Relaxed structures from a DFT study of Ga on Al's site next to N on O's site in Al2O3 (C2/m); at a 4-fold site of O

They can include metastable forms, forms that only their symmetry keeps from distorting, and reference structures, such as a clean host or a free molecule. Many lattices were held, and may come from another functional. Learned potentials proposed many of the starting structures, and made any amorphous part.

A supercell with the defect (39 Al, 1 Ga, 1 N and 59 O atoms, charge -1), relaxed in r2SCAN:
100
Lattice="4.5511 -7.275 5.4425 -4.5511 -7.275 -5.4425 2.7066 0 -10.9108" pbc="T T T"
Al -1.17 -7.274 -14.738
O -0.726 -7.291 -13.04
Al -1.084 -8.733 -11.899
Al -1.057 -5.827 -11.906
O 0.743 -11.639 -11.276
O 0.751 -8.745 -11.27
O 0.761 -5.824 -11.269
O 0.762 -2.906 -11.269
O -1.224 -7.288 -10.534
Al 0.595 -10.185 -9.913
Al 0.591 -7.286 -9.905
Al 0.592 -4.365 -9.91
O 2.44 -13.095 -9.581
O 2.44 -10.184 -9.58
O 2.419 -7.289 -9.57
O 2.425 -4.365 -9.575
O 2.419 -1.441 -9.57
Al 3.375 -11.64 -9.293
Al 3.381 -8.73 -9.295
Al -2.524 -7.276 -9.285
Al 3.359 -5.828 -9.297
Al 3.359 -2.902 -9.297
O 0.276 -11.64 -8.829
O 0.27 -8.737 -8.771
O 0.275 -5.822 -8.774
O 0.275 -2.908 -8.774
O 3.817 -11.64 -7.596
O 3.825 -8.713 -7.597
O -2.128 -7.275 -7.576
O 3.765 -5.821 -7.591
O 3.765 -2.908 -7.591
Al 0.683 -8.73 -7.062
Al 0.683 -5.821 -7.068
Al 0.683 -2.909 -7.068
Ga 0.64 -11.64 -7.013
O 1.702 -13.161 -6.797
O 1.702 -10.119 -6.797
O 1.627 -7.271 -6.79
O 1.62 -4.365 -6.786
O 1.627 -1.459 -6.79
Al 3.494 -10.178 -6.464
Al 3.467 -7.271 -6.457
Al 3.466 -4.365 -6.46
Al -2.445 -8.734 -6.433
Al -2.436 -5.821 -6.444
N -0.658 -11.64 -5.752
O -0.61 -8.695 -5.827
O 5.303 -7.259 -5.828
O -0.604 -5.813 -5.819
O -0.605 -2.916 -5.819
O 3.323 -11.64 -5.098
O 3.327 -8.717 -5.091
O -2.594 -7.259 -5.078
O 3.305 -5.822 -5.104
O 3.305 -2.908 -5.104
Al -0.767 -10.233 -4.477
Al 5.143 -8.719 -4.463
Al -0.758 -7.292 -4.462
Al 5.146 -5.82 -4.47
Al -0.758 -4.365 -4.457
O 1.097 -13.103 -4.107
O 1.097 -10.176 -4.107
O 1.084 -7.281 -4.15
O 1.083 -4.365 -4.149
O 1.084 -1.449 -4.15
Al 2.017 -11.639 -3.853
Al 2.014 -5.824 -3.855
Al 2.014 -2.906 -3.855
Al 2.028 -8.728 -3.842
O -1.129 -11.64 -3.258
O -1.065 -8.744 -3.33
O 4.822 -7.268 -3.329
O -1.055 -5.824 -3.32
O -1.055 -2.906 -3.32
O 2.384 -5.844 -2.154
O 2.383 -2.886 -2.154
O 2.429 -11.64 -2.137
O 2.424 -8.73 -2.133
Al -0.664 -11.64 -1.592
Al -0.674 -8.744 -1.625
Al 5.234 -7.275 -1.619
Al -0.649 -5.824 -1.611
Al -0.648 -2.907 -1.611
O 0.275 -13.093 -1.309
O 0.275 -10.187 -1.31
O 0.259 -7.294 -1.323
O 0.279 -4.365 -1.319
O 0.259 -1.436 -1.323
Al 2.115 -10.184 -1.001
Al 2.106 -7.272 -0.991
Al 2.153 -4.365 -1.007
O 3.941 -7.31 -0.384
O 1.961 -11.64 0.367
O 1.957 -8.747 0.365
O 1.906 -5.885 0.368
O 1.906 -2.845 0.367
Al 3.793 -8.713 0.981
Al 3.784 -5.773 0.965
O 3.487 -7.262 2.113
Al 3.878 -7.261 3.818

A supercell with the defect (39 Al, 1 Ga, 1 N and 59 O atoms, charge -1), relaxed in HSE06:
100
Lattice="4.5511 -7.275 5.4425 -4.5511 -7.275 -5.4425 2.7066 0 -10.9108" pbc="T T T"
Al -1.172 -7.274 -14.738
O -0.732 -7.291 -13.039
Al -1.085 -8.734 -11.899
Al -1.059 -5.827 -11.906
O 0.743 -11.64 -11.277
O 0.751 -8.746 -11.273
O 0.76 -5.824 -11.272
O 0.76 -2.906 -11.272
O -1.224 -7.288 -10.531
Al 0.595 -10.186 -9.912
Al 0.592 -7.286 -9.905
Al 0.592 -4.365 -9.91
O 2.442 -13.095 -9.581
O 2.442 -10.185 -9.581
O 2.419 -7.289 -9.572
O 2.426 -4.365 -9.576
O 2.42 -1.441 -9.571
Al 3.374 -11.64 -9.292
Al 3.379 -8.73 -9.295
Al -2.525 -7.276 -9.284
Al 3.358 -5.828 -9.296
Al 3.357 -2.902 -9.296
O 0.282 -11.64 -8.825
O 0.276 -8.737 -8.772
O 0.28 -5.822 -8.775
O 0.279 -2.907 -8.775
O 3.812 -11.64 -7.595
O 3.819 -8.713 -7.596
O -2.132 -7.275 -7.575
O 3.76 -5.82 -7.59
O 3.761 -2.909 -7.59
Al 0.686 -8.73 -7.062
Al 0.685 -5.821 -7.068
Al 0.684 -2.909 -7.068
Ga 0.643 -11.64 -7.014
O 1.698 -13.157 -6.795
O 1.698 -10.123 -6.795
O 1.626 -7.27 -6.788
O 1.619 -4.365 -6.785
O 1.626 -1.459 -6.788
Al 3.492 -10.178 -6.464
Al 3.467 -7.271 -6.457
Al 3.465 -4.365 -6.46
Al -2.446 -8.734 -6.433
Al -2.436 -5.821 -6.444
N -0.656 -11.64 -5.755
O -0.61 -8.694 -5.83
O 5.302 -7.259 -5.83
O -0.605 -5.813 -5.822
O -0.605 -2.916 -5.822
O 3.323 -11.64 -5.095
O 3.327 -8.716 -5.089
O -2.593 -7.258 -5.075
O 3.305 -5.821 -5.101
O 3.305 -2.908 -5.101
Al -0.767 -10.235 -4.48
Al 5.143 -8.719 -4.463
Al -0.757 -7.293 -4.462
Al 5.146 -5.819 -4.469
Al -0.758 -4.365 -4.456
O 1.085 -7.282 -4.15
O 1.085 -1.448 -4.15
O 1.099 -13.103 -4.108
O 1.099 -10.177 -4.108
O 1.084 -4.365 -4.15
Al 2.016 -11.64 -3.851
Al 2.011 -5.824 -3.855
Al 2.011 -2.906 -3.855
Al 2.026 -8.729 -3.841
O -1.125 -11.64 -3.259
O -1.061 -8.745 -3.331
O 4.827 -7.268 -3.329
O -1.051 -5.824 -3.321
O -1.051 -2.906 -3.321
O 2.381 -5.845 -2.155
O 2.38 -2.885 -2.155
O 2.426 -11.64 -2.136
O 2.42 -8.73 -2.132
Al -0.662 -11.64 -1.592
Al -0.672 -8.744 -1.626
Al 5.237 -7.275 -1.619
Al -0.647 -5.823 -1.612
Al -0.647 -2.907 -1.612
O 0.275 -13.093 -1.309
O 0.275 -10.187 -1.309
O 0.257 -7.294 -1.323
O 0.278 -4.365 -1.319
O 0.257 -1.436 -1.323
Al 2.114 -10.184 -1.001
Al 2.106 -7.271 -0.991
Al 2.154 -4.365 -1.007
O 3.941 -7.311 -0.387
O 1.961 -11.64 0.369
O 1.958 -8.747 0.367
O 1.906 -5.886 0.369
O 1.905 -2.844 0.369
Al 3.794 -8.712 0.981
Al 3.785 -5.77 0.963
O 3.491 -7.26 2.112
Al 3.879 -7.261 3.817

A supercell with the defect (39 Al, 1 Ga, 1 N and 59 O atoms, charge -1), relaxed in PBEsol:
100
Lattice="4.5511 -7.275 5.4425 -4.5511 -7.275 -5.4425 2.7066 0 -10.9108" pbc="T T T"
Al -1.166 -7.274 -14.736
O -0.706 -7.29 -13.037
Al -1.083 -8.732 -11.898
Al -1.054 -5.826 -11.906
O 0.745 -11.64 -11.265
O 0.753 -8.745 -11.262
O 0.765 -5.824 -11.26
O 0.765 -2.906 -11.26
O -1.226 -7.287 -10.543
Al 0.593 -10.186 -9.911
Al 0.591 -7.286 -9.906
Al 0.591 -4.365 -9.909
O 2.437 -13.095 -9.578
O 2.437 -10.184 -9.578
O 2.417 -7.288 -9.565
O 2.422 -4.365 -9.57
O 2.417 -1.441 -9.566
Al 3.38 -11.64 -9.291
Al 3.386 -8.731 -9.292
Al -2.518 -7.277 -9.283
Al 3.366 -5.827 -9.293
Al 3.366 -2.903 -9.293
O 0.256 -11.64 -8.823
O 0.251 -8.737 -8.774
O 0.257 -5.823 -8.777
O 0.257 -2.908 -8.777
O 3.84 -11.64 -7.594
O 3.846 -8.715 -7.593
O -2.108 -7.275 -7.573
O 3.784 -5.821 -7.587
O 3.784 -2.908 -7.587
Al 0.678 -8.735 -7.064
Al 0.679 -5.822 -7.07
Al 0.678 -2.908 -7.069
Ga 0.64 -11.64 -7.016
O 1.704 -13.155 -6.805
O 1.705 -10.126 -6.805
O 1.63 -7.274 -6.792
O 1.624 -4.365 -6.789
O 1.63 -1.457 -6.793
Al 3.498 -10.18 -6.463
Al 3.468 -7.273 -6.455
Al 3.467 -4.365 -6.458
Al -2.444 -8.732 -6.434
Al -2.435 -5.82 -6.445
N -0.649 -11.64 -5.752
O -0.609 -8.697 -5.819
O 5.304 -7.26 -5.819
O -0.603 -5.814 -5.811
O -0.603 -2.916 -5.811
O 3.321 -11.64 -5.106
O 3.325 -8.719 -5.1
O -2.596 -7.258 -5.086
O 3.303 -5.822 -5.111
O 3.303 -2.908 -5.111
Al -0.768 -10.23 -4.48
Al 5.142 -8.72 -4.463
Al -0.76 -7.291 -4.462
Al 5.143 -5.82 -4.468
Al -0.76 -4.365 -4.457
O 1.093 -13.105 -4.104
O 1.092 -10.174 -4.104
O 1.081 -7.282 -4.148
O 1.079 -4.365 -4.147
O 1.081 -1.448 -4.149
Al 2.02 -11.639 -3.853
Al 2.017 -5.823 -3.853
Al 2.017 -2.906 -3.853
Al 2.034 -8.728 -3.839
O -1.151 -11.64 -3.264
O -1.085 -8.744 -3.334
O 4.802 -7.269 -3.331
O -1.073 -5.824 -3.323
O -1.073 -2.906 -3.322
O 2.399 -5.845 -2.152
O 2.398 -2.884 -2.152
O 2.447 -11.64 -2.136
O 2.443 -8.73 -2.13
Al -0.67 -11.64 -1.596
Al -0.681 -8.744 -1.628
Al 5.228 -7.271 -1.621
Al -0.652 -5.823 -1.613
Al -0.652 -2.907 -1.613
O 0.277 -13.092 -1.313
O 0.277 -10.187 -1.313
O 0.261 -7.296 -1.326
O 0.283 -4.365 -1.32
O 0.261 -1.434 -1.325
Al 2.116 -10.184 -1.002
Al 2.107 -7.272 -0.991
Al 2.156 -4.365 -1.004
O 3.942 -7.308 -0.376
O 1.959 -11.64 0.358
O 1.955 -8.746 0.357
O 1.906 -5.881 0.358
O 1.905 -2.849 0.358
Al 3.791 -8.714 0.981
Al 3.783 -5.774 0.963
O 3.467 -7.261 2.109
Al 3.871 -7.26 3.816

A supercell with the defect (39 Al, 1 Ga, 1 N and 59 O atoms, charge -1), relaxed in RPBE:
100
Lattice="4.5511 -7.275 5.4425 -4.5511 -7.275 -5.4425 2.7066 0 -10.9108" pbc="T T T"
Al -1.166 -7.273 -14.736
O -0.69 -7.29 -13.042
Al -1.079 -8.732 -11.903
Al -1.048 -5.826 -11.911
O 0.75 -11.64 -11.266
O 0.758 -8.745 -11.261
O 0.77 -5.824 -11.258
O 0.77 -2.906 -11.258
O -1.23 -7.287 -10.544
Al 0.588 -10.185 -9.909
Al 0.586 -7.286 -9.901
Al 0.586 -4.365 -9.904
O 2.434 -13.095 -9.573
O 2.434 -10.185 -9.573
O 2.413 -7.289 -9.561
O 2.419 -4.365 -9.566
O 2.414 -1.441 -9.561
Al 3.38 -11.64 -9.291
Al 3.386 -8.731 -9.292
Al -2.518 -7.277 -9.283
Al 3.365 -5.827 -9.294
Al 3.364 -2.902 -9.294
O 0.235 -11.64 -8.826
O 0.235 -8.737 -8.769
O 0.241 -5.822 -8.772
O 0.241 -2.907 -8.772
O 3.854 -11.64 -7.599
O 3.862 -8.714 -7.599
O -2.092 -7.275 -7.579
O 3.798 -5.822 -7.592
O 3.799 -2.908 -7.592
Al 0.677 -8.732 -7.064
Al 0.678 -5.821 -7.069
Al 0.678 -2.909 -7.069
Ga 0.635 -11.64 -7.013
O 1.71 -13.162 -6.808
O 1.71 -10.118 -6.808
O 1.632 -7.272 -6.797
O 1.626 -4.365 -6.793
O 1.632 -1.458 -6.797
Al 3.503 -10.179 -6.468
Al 3.472 -7.272 -6.46
Al 3.472 -4.365 -6.463
Al -2.439 -8.733 -6.439
Al -2.43 -5.821 -6.45
O -0.604 -8.698 -5.817
O 5.309 -7.26 -5.818
O -0.598 -5.814 -5.81
O -0.599 -2.916 -5.809
N -0.652 -11.64 -5.742
O 3.316 -11.64 -5.108
O 3.321 -8.718 -5.101
O -2.6 -7.259 -5.087
O 3.298 -5.822 -5.113
O 3.298 -2.908 -5.114
Al -0.773 -10.232 -4.475
Al 5.137 -8.719 -4.458
Al -0.764 -7.291 -4.457
Al 5.139 -5.82 -4.466
Al -0.764 -4.365 -4.452
O 1.09 -13.105 -4.1
O 1.09 -10.175 -4.1
O 1.078 -7.282 -4.142
O 1.077 -4.365 -4.141
O 1.078 -1.449 -4.143
Al 2.02 -11.64 -3.853
Al 2.018 -5.823 -3.853
Al 2.019 -2.906 -3.853
Al 2.034 -8.728 -3.84
O -1.167 -11.64 -3.257
O -1.1 -8.745 -3.329
O 4.787 -7.268 -3.326
O -1.088 -5.824 -3.317
O -1.088 -2.906 -3.317
O 2.418 -5.844 -2.156
O 2.417 -2.885 -2.156
O 2.463 -11.64 -2.142
O 2.459 -8.73 -2.135
Al -0.668 -11.64 -1.596
Al -0.681 -8.744 -1.628
Al 5.228 -7.274 -1.621
Al -0.652 -5.823 -1.613
Al -0.652 -2.907 -1.613
O 0.281 -13.093 -1.318
O 0.281 -10.187 -1.319
O 0.265 -7.296 -1.332
O 0.286 -4.365 -1.326
O 0.265 -1.434 -1.332
Al 2.121 -10.184 -1.006
Al 2.112 -7.272 -0.996
Al 2.16 -4.365 -1.006
O 3.947 -7.307 -0.374
O 1.954 -11.64 0.357
O 1.951 -8.747 0.356
O 1.899 -5.882 0.357
O 1.899 -2.849 0.356
Al 3.787 -8.714 0.986
Al 3.778 -5.774 0.968
O 3.452 -7.26 2.114
Al 3.871 -7.26 3.816
